Simulation summary

| compound | symmetry | case | functional | remark | trap level Et − Ev (+2/+1) [eV] | trap depth Ec − Et (+2/+1) [eV] |
|---|---|---|---|---|---|---|
| Sc3YO6 | Ia-3 | Sc_i center | r²SCAN with HSE06 band edges | further charges may be stable | 4.33 | 1.08 |